Compound, Symmetry, System, Functional, Lowest zone-center optical phonon frequency (negative if imaginary) [cm⁻¹]
FeCo2Ga, Fm-3m, +1.5% uniaxial strain along [111], PBEsol, 208.8
Au4CaSb2, R-3m, -, PBEsol, -33.05